With r2SCAN+rVV10, we obtain for a TaO$_2$(100)/SnSe$_2$(0001) junction a shortest distance across of 2.38 Å and an interface dipole of -0.851 eV. Calculations on 1L-Bi$_2$Te$_2$Se/1L-GeI$_2$ with r2SCAN+rVV10 with HSE06 band edges yield an electron barrier from the lower sheet into the upper of -1.37 eV. With r2SCAN+rVV10, we obtain for Pmc21 ScAlN2(100) [wurtzite (11-20)] on Fd-3m MgAl2O4(111) a work of separation of 2.91 J/m², a shortest distance across of 1.75 Å and an interface dipole of 2.84 eV. With r2SCAN+rVV10 with HSE06 band edges, we obtain for a PbBr$_2$(001)/rhombohedral Al$_2$O$_3$(0001) stack a valence offset (film less substrate) of 0.685 eV and a conduction offset (film less substrate) of -4.00 eV. With r2SCAN+rVV10 with HSE06 band edges, we obtain for a PbS(100)/P(010) stack a valence offset (film less substrate) of 0.0995 eV and a conduction offset (film less substrate) of 0.150 eV. With r2SCAN, we obtain for Y3Zr2N4 [P-3m1] an energy of formation of -1.7 eV/atom. Calculations on a Na$_2$PtO$_2$(001)/AlP(110) junction with r2SCAN+rVV10 yield a work of separation of 0.408 J/m², a shortest distance across of 3.07 Å and an interface dipole of -1.56 eV. With r2SCAN+rVV10, we obtain for I-42m Zr3GeO8(001)/Fm-3m potassium hexachloroplatinate (100) a work of separation of 0.264 J/m², a shortest distance across of 2.72 Å and an interface dipole of 0.919 eV. With r2SCAN+rVV10 with HSE06 band edges, we obtain for the Ni$_2$Si(100)/BaHBr(001) contact (remark: this method failed a lab check: a barrier's change between two metals on one substrate) an electron barrier of 1.93 eV and a hole barrier of 2.15 eV. With r2SCAN+rVV10, we obtain for a PrCd(110)/SrTiO$_3$(110) junction a shortest distance across of 2.42 Å and an interface dipole of -0.421 eV. Calculations on the CrY/HfO$_2$ interface with r2SCAN (remark: a learned potential made the glass) yield a work function of the parted electrode of 3.01 eV and a unrelaxed work of separation of 3.73 J/m². With r2SCAN+rVV10, we obtain for an OsP$_2$(001)/Ba$_3$V$_2$O$_8$(0001) junction, lattice match 2 a work of separation of 1.02 J/m², a shortest distance across of 2.04 Å and an interface dipole of 3.32 eV.